First-principles data

- Ti$_{4}$Ge$_{2}$SnPb (No. 10): r2SCAN electronic density of states near the Fermi level (within about 0.2 eV) 0.606 states/eV per atom
- Co$_{3}$CuAl$_{3}$ (No. 160), ε_[0001] = +1.5%, uniaxial: PBEsol (remark: doubtful) electronic density of states near the Fermi level (within about 0.2 eV) 0.712 states/eV per atom, degree of spin polarisation around E$_{F}$ -34.28 %, maximum atom-resolved spin moment 1.710 Bohr magnetons, strain energy per atom 2.216 meV per atom, stress along the uniaxial loading direction (positive for tension) 3.729 GPa
- Zr$_{5}$N$_{4}$ (No. 87): optB88-vdW electronic density of states near the Fermi level (within about 0.2 eV) 0.466 states/eV per atom
- CeLaCd$_{3}$Pb$_{3}$ (No. 115), +2.4% (100) biaxial strain: r2SCAN (remark: doubtful) electronic density of states near the Fermi level (within about 0.2 eV) 1.102 states/eV per atom
- Pt$_{2}$CuAl (No. 10), ε = +2% along [001], all other strain components zero: AM05 electronic density of states near the Fermi level (within about 0.2 eV) 0.489 states/eV per atom, average v$_{F}$ 5.067 10⁵ m/s
- Hf$_{3}$FeIr$_{2}$ (No. 123), +1.2% (001) biaxial strain: PBEsol (remark: doubtful) electronic density of states near the Fermi level (within about 0.2 eV) 0.643 states/eV per atom
- Au2Pb5 (R-3m): WC electronic density of states near the Fermi level (within about 0.2 eV) 0.540 states/eV per atom
- Rh$_{4}$NiCu (No. 156): SCAN+rVV10 electronic density of states near the Fermi level (within about 0.2 eV) 1.180 states/eV per atom, degree of spin polarisation around E$_{F}$ -4.48 %, maximum atom-resolved spin moment 1.012 Bohr magnetons
- Fe$_{5}$Sn (No. 65), lattice parameters set to Fe$_{5}$Ge values: WC electronic density of states near the Fermi level (within about 0.2 eV) 1.016 states/eV per atom, degree of spin polarisation around E$_{F}$ -25.45 %, maximum atom-resolved spin moment 2.367 Bohr magnetons
- Ta4CoRh (F-43m): TPSS (remark: not the ground state; doubtful) electronic density of states near the Fermi level (within about 0.2 eV) 0.614 states/eV per atom
- PtCo$_{2}$PdNi$_{4}$ (No. 47): OFR2 electronic density of states near the Fermi level (within about 0.2 eV) 1.202 states/eV per atom, degree of spin polarisation around E$_{F}$ -74.35 %, maximum atom-resolved spin moment 1.835 Bohr magnetons
- Au$_{4}$Cu (No. 139): vdW-DF3-opt1 electronic density of states near the Fermi level (within about 0.2 eV) 0.299 states/eV per atom
- MgSc3O (Pm-3m): vdW-DF3-opt2 electronic density of states near the Fermi level (within about 0.2 eV) 0.565 states/eV per atom
- W$_{3}$Pd$_{2}$ (No. 139), lattice parameters set to Nb$_{3}$Pd$_{2}$ values: HSE06 (remark: doubtful: the k-mesh, or the interpolation on it, may be too coarse) electronic density of states near the Fermi level (within about 0.2 eV) 0.587 states/eV per atom
- V$_{2}$W$_{3}$Sn (No. 65): PBEsol electronic density of states near the Fermi level (within about 0.2 eV) 0.631 states/eV per atom
- Mn$_{3}$Si (trimanganese silicide) (No. 225), ε_[111] = -0.5%, uniaxial: v2-sregTM electronic density of states near the Fermi level (within about 0.2 eV) 0.561 states/eV per atom, average v$_{F}$ 2.432 10⁵ m/s, degree of spin polarisation around E$_{F}$ -58.11 %, maximum atom-resolved spin moment 1.469 Bohr magnetons; vs experimental value: unstrained Mn3Si (Heusler type, Fm-3m): ordered moment 2 μB (for Mn, Mn I site, approximate)
- γ-manganese sulfide (No. 186), P = 1.5 GPa: BLYP (remark: not the ground state) electronic density of states near the Fermi level (within about 0.2 eV) 0.250 states/eV per atom, average v$_{F}$ 1.227 10⁵ m/s, degree of spin polarisation around E$_{F}$ -69.75 %, maximum atom-resolved spin moment 4.227 Bohr magnetons; vs experimental value: MnS (wurtzite, P63mc) at ambient pressure: ordered moment 5 μB (for Mn)
- Nb$_{6}$MoPd (No. 139), -0.5% (110) biaxial strain: PBEsol electronic density of states near the Fermi level (within about 0.2 eV) 0.773 states/eV per atom, strain energy per atom 0.857 meV per atom, average in-plane normal stress (+ tensile, − compressive) -1.322 GPa
- Nb$_{3}$TiB$_{2}$Sn$_{2}$ (No. 156), lattice parameters set to Nb$_{3}$TiC$_{2}$Sn$_{2}$ values: PBEsol electronic density of states near the Fermi level (within about 0.2 eV) 0.447 states/eV per atom, G$_{Hill}$ 97.73 GPa, Hill-averaged Young's modulus 249.4 GPa, c$_{11}$ 277.3 GPa, c$_{12}$ 119.6 GPa, c$_{13}$ 143.6 GPa
- Au3Ag7 (C2/m): mBEEF electronic density of states near the Fermi level (within about 0.2 eV) 0.252 states/eV per atom
- InGa2N2Sb (P3m1): r2SCAN electronic density of states near the Fermi level (within about 0.2 eV) 0.174 states/eV per atom
- epsilon-Fe2N-type ditungsten carbide, ε_[0001] = -0.8%, uniaxial: HSE06 electronic density of states near the Fermi level (within about 0.2 eV) 0.424 states/eV per atom
- Hf$_{3}$PN (No. 63): HISS electronic density of states near the Fermi level (within about 0.2 eV) 0.193 states/eV per atom
- Eu$_{2}$Au$_{4}$GaGe$_{3}$ (No. 115): r2SCAN electronic density of states near the Fermi level (within about 0.2 eV) 0.829 states/eV per atom, degree of spin polarisation around E$_{F}$ 51.38 %, maximum atom-resolved spin moment 6.458 Bohr magnetons
- HfVS$_{3}$Te (No. 156), +3% (0001) biaxial strain: PBEsol electronic density of states near the Fermi level (within about 0.2 eV) 0.461 states/eV per atom, degree of spin polarisation around E$_{F}$ 80.33 %, maximum atom-resolved spin moment 1.274 Bohr magnetons
- Gd$_{3}$Ag$_{3}$Si$_{2}$Ge (No. 189): r2SCAN electronic density of states near the Fermi level (within about 0.2 eV) 0.143 states/eV per atom, degree of spin polarisation around E$_{F}$ 1.01 %, G$_{Hill}$ 53.18 GPa, Hill-averaged Young's modulus 133.0 GPa, c$_{11}$ 145.6 GPa, c$_{12}$ 47.22 GPa
- Fe$_{2}$TlS$_{2}$ (No. 139): HSE06 electronic density of states near the Fermi level (within about 0.2 eV) 0.192 states/eV per atom
- TaAu (No. 123): HSE06 electronic density of states near the Fermi level (within about 0.2 eV) 0.519 states/eV per atom, average v$_{F}$ 7.839 10⁵ m/s, G$_{Hill}$ 85.03 GPa, Hill-averaged Young's modulus 224.8 GPa, c$_{11}$ 338.4 GPa, c$_{12}$ 134.9 GPa
- RhPdNi$_{2}$Si$_{2}$ (No. 99): PBEsol electronic density of states near the Fermi level (within about 0.2 eV) 0.336 states/eV per atom
- Pd$_{4}$NiAgSn$_{2}$ (No. 47): HSE06 electronic density of states near the Fermi level (within about 0.2 eV) 0.303 states/eV per atom
- post-perovskite Fe2O3 (Cmcm), -1.6% biaxial strain in the (001) plane: PBEsol electronic density of states near the Fermi level (within about 0.2 eV) 0.790 states/eV per atom, degree of spin polarisation around E$_{F}$ -86.23 %, maximum atom-resolved spin moment 3.695 Bohr magnetons; vs experimental value: unstrained Fe2O3 (α, R-3c): ordered moment 4.9 μB (for Fe)
- Sc$_{4}$BAs$_{2}$ (No. 139): PBEsol electronic density of states near the Fermi level (within about 0.2 eV) 0.625 states/eV per atom